Computed values

When Re ad-cluster of 6 atoms on Mo(110) (lowest form found, unreacted with the surface) is calculated with GGA-PBEsol (remark: the same calculation in r2SCAN+rVV10 missed its lab check), the energy gain per atom on clustering of isolated adatoms (positive if clustering is favourable) is 0.47 eV, the detachment energy of one atom to an isolated adatom is 0.81 eV, the energy per atom above the bulk-metal reference is 1.02 eV, the binding energy per atom relative to free atoms (positive = bound) is 7.77 eV, the fragmentation energy, N → 4 + 2 atoms, both fragments adsorbed is 1.11 eV and the fragmentation energy, N → 3 + 3 atoms, both fragments adsorbed is 1.46 eV. We ran r2SCAN+rVV10 on an O vacancy near the SiO<sub>2</sub>/Si<sub>0.75</sub>Ge<sub>0.25</sub>(001) interface, Si<sub>0.75</sub>Ge<sub>0.25</sub> coherently strained to Si (2.0 Å into the amorphous SiO2 from interface 1, total charge 0, reaction: Si-Si + NH3 → Si-NH2 + H-Si) (remark: one path at one site in one model; an end point may not be fully relaxed; may include a change elsewhere in the stack; the path dips below its end; not checked against measurements) and found that its E<sub>FS</sub> − E<sub>IS</sub> is -0.12 eV. We ran RPBE molecular dynamics on one impact of a neutral 35 eV Ar atom on single-layer WSe<sub>2</sub> (incident along the normal, aimed at a point 0.1 Å from the middle of the widest gap between the top atoms, on a line that passes 1.81 Å from Se at the top and 1.94 Å from Se at the top, slab at 0 K) (remark: not checked against measurements; one trajectory, not a mean) and found that its kinetic energy of the transmitted Ar is 11.05 eV and its share of its energy that the transmitted Ar keeps is 31.6 %. When Cl<sub>C</sub> in diamond (C) (net spin 2 μB at charge -1 and 1 μB at charge -2) is calculated with HSE, the mass-weighted atomic displacement between the relaxed -1 and -2 charge states is 0.53 amu^½ Å and the peak atomic displacement for the -1/-2 charge-state pair is 0.07 angstrom. When an H atom (neighbours In at 1.81 Å (which has 4 O), In at 2.16 Å (4 O); nearest O at 2.49 and 2.81 Å) at an O vacancy holding one H (charge -1; as H on metal; the missing O was bonded to 3 In; nearest metals In at 1.9 Å, In at 2.2 Å, In at 2.2 Å, Zn at 3.5 Å and Zn at 3.5 Å) in amorphous In-Ga-Zn oxide (In:Ga:Zn = 3:1:2) is calculated with HSE06 on r2SCAN geometries (remark: such values missed their lab check, which had only other elements; a learned potential made the glass; it may ionize in a larger cell; metals trap two of the electrons, and in HSE06 such forms are almost never as stable as charge +1; includes a lasting rearrangement of the glass), the ²H C_Q is 0.065 MHz and the asymmetry parameter η of the electric field gradient tensor is 0.01. We ran DD-r2SCAN on the Lu<sub>Hf</sub>-F<sub>O</sub> complex in monoclinic HfO<sub>2</sub> (P2<sub>1</sub>/c) (on the O site with 3 Hf neighbours at a mean 2.08 Å, net spin 0 μB at charge 0 and 1 μB at charge -1) (remark: depends on the cell's size; from an extrapolated curve; such values missed their lab check) and found that its relaxation energy in charge state -1, from the equilibrium geometry of charge state 0 is 0.90 eV and its Huang–Rhys factor on the q = -1 potential energy surface, starting from the q = 0 structure is 23. When the etch step F2(g) → F (on 1 Cu) + F (on 3 Cu), with the surface's Cu-Cu and Cu-Cu formed, and Cu-Cu and Cu-Cu parted (F2 breaking its F-F bond) on pristine Cu<sub>2</sub>O(111) (1.24 nm² cell) is calculated with r2SCAN+rVV10 (remark: not checked against measurements; a state is metallic, and so sensitive to the k-mesh; the surface is metastable, as it has a lower form), the product energy minus the sum of the isolated reactant energies is -5.99 eV. When an O vacancy complexed with NH near the o-Hf<sub>0.5</sub>Zr<sub>0.5</sub>O<sub>2</sub>(100)/a-SiO<sub>2</sub> heterointerface (0.3 Å into the orthorhombic Hf0.5Zr0.5O2 from interface 1) is calculated with HSE (remark: one site in one model; the passivant doesn't stay bonded at the defect; its depth differs with its charge; this method missed its lab check), the isotropic N-14 hyperfine coupling constant of the atom with the largest spin density, charge state +5 is 15.1 MHz. We ran r2SCAN on HSE06 geometries on the Na<sub>i</sub>-Ga<sub>Si</sub> complex in alpha-quartz SiO<sub>2</sub> (charge +1, spin 1/2, about C1 symmetry, nucleus: O with 1 Si at 1.60 Å and 1 Ga at 1.78 Å, 2.73 Å from the atom with the most spin) (remark: HSE06, which gave the structure, may spread the hole too far) and found that its oxygen-17 quadrupole coupling constant (QCC) is -4.31 MHz and its net unpaired spin inside the atomic Voronoi polyhedron is 0.128 electrons. When the band of the antisymmetric N-H stretch of weakly hydrogen-bonded NH2 bonded to Si (one mode per cell) at the reacting site after the step N-H* + SiMe3(NMe2) → N-SiMe3* + HNMe2 on amorphous Si<sub>3</sub>N<sub>4</sub> surface terminated with 4.3 NH<sub>2</sub> and 4.3 NH groups per nm² (1.2 nm² cell) is calculated with r2SCAN+rVV10 (remark: not checked against measurements; one small patch, and a learned potential made the glass; the product may have lower forms), the infrared intensity I<sub>⊥</sub> (per cell, field perpendicular to the surface plane) is 0.8 km/mol. When an extra Sn atom in OSG (SiCOH) with a methyl group on every Si (charge 0, mean over cells) is calculated with DD-PBE0 on r2SCAN geometries (remark: not checked against measurements; the glass is a bond-switching model; a lower path may be missing), the overall barrier to travel 10 Å from the most stable position is 2.46 eV. We ran RPBE on r2SCAN+rVV10 geometries on (001)-oriented polar orthorhombic HfO<sub>2</sub> (space group Pca2_1) between short-circuited tantalum-terminated TaC(111) electrodes (8 cation planes thick, rock-salt TaC strained to fit the film, abrupt single-domain model, polarization counted from cubic fluorite) (remark: the same calculation in r2SCAN+rVV10 missed its lab check; includes any change in the interface's bonding) and found that its electron barrier change ΔΦ<sub>n</sub> upon polarization switching (away from the electrode minus toward it) is -0.80 eV. When H diffusion along the coincidence interface of Mo(110) with TiN(001) (matched at 12:10 surface cells, rotated by 26.2°, TiN strained by -1.9% and -4.1%) is calculated with RPBE (remark: the same calculation in r2SCAN missed its lab check; an idealized interface), the energy of substitutional H above the most favourable H configuration there is 1.19 eV and the relative energy of interstitial H, referenced to the most stable H state there is 0.00 eV. When an O atom (bonded to 3 Ga at 1.81 to 1.88 Å) in amorphous gallium zinc oxide with an atomic Ga:Zn ratio of 2:1 (defect-free, quenched sample 4) is calculated with HSE06 on r2SCAN geometries (remark: such values missed their lab check; a learned potential made the glass), the electric quadrupole coupling constant C_Q of the O-17 nucleus is 5.26 MHz. When the V<sub>Y</sub>-F<sub>O</sub> complex in cubic Y<sub>2</sub>O<sub>3</sub> (charge -1, spin 1/2, on the Y site with 6 O at a mean 2.28 Å, about C1 symmetry, nucleus: Y with 6 O at 2.21 to 2.37 Å, 2.28 Å from the atom with the most spin) is calculated with HSE (remark: this charge is never the stable one), the net unpaired spin inside the atomic Voronoi polyhedron is -0.009 electrons, the s contribution to the site's PAW-sphere spin magnetisation is -0.002 electrons, the p-orbital spin population in the atom's PAW sphere is -0.005 electrons, the N<sub>d</sub>↑ − N<sub>d</sub>↓ in the atom's PAW sphere is -0.011 electrons and the f-projected spin magnetization within the atom's PAW sphere is 0.001 electrons. We ran HISS on interstitial N in wurtzite AlN (P63mc) (net spin 1 μB at charge -2 and 0 μB at charge -3) (remark: one charge is never the lowest (negative U); such values missed their lab check) and found that its vertical photoionization energy for electron emission from charge state -3 is 3.52 eV, its vertical transition energy for radiative hole capture, initial charge state -3 is 3.10 eV and its vertical valence-band-to-defect transition energy, initial charge -2 is 6.61 eV.